Calculated properties

r²SCAN+rVV10 run on OH-terminated amorphous SiO2 (4.1 OH nm⁻²), reaction [C4H7O2]* + MoCl5 → Cl* + [C4H7O2]MoCl4 at a full inhibitor layer of butanoic acid (bound by nPrCOOH + OH* → C4H7O2* + H2O; 3.4 per nm²), 1.45 nm² supercell (remark: not checked against measurements; one patch of a glass that a learned potential made; the slab has a lower form) finished: ΔE, separated reactants → adsorbed products = -1.00 eV
optB88-vdW//r²SCAN+rVV10 run on clean molybdenum (110) surface, reaction MoO2Cl2 → MoO2Cl* + Cl* at a full inhibitor layer of trichloro(propyl)silane (bound by Si(nPr)Cl3 → SiC3H7* + 3 Cl*; 2.0 per nm²), less one molecule per cell,, 1.54 nm² supercell (remark: not checked against measurements; the inhibitors move aside, over an unknown barrier; the reference layer relaxed to a lower form) finished: ΔE, separated reactants → adsorbed products = -3.92 eV
optB88-vdW//rev-vdW-DF2 run on CHC(C)C(CH3)CO* fragmentation step giving CCC(CH3)CO* + CH* on an Ru(10-15) slab (remark: not checked against measurements) finished: ΔE_r (each adsorbed species calculated separately) = -0.12 eV
optB88-vdW//rev-vdW-DF2 run on the reaction HCl* + O* → OH* + Cl* on Rh(111) (remark: not checked against measurements) finished: ΔE_r (each adsorbed species calculated separately) = -1.18 eV
rev-vdW-DF2//r²SCAN+rVV10 run on pristine Ir(111) surface, reaction SiH4 → SiH3* + H* (dissociative adsorption), 1.02 nm² surface cell (remark: not checked against measurements; other bonds change too) finished: reaction energy ΔE, separated reactants → product = -2.30 eV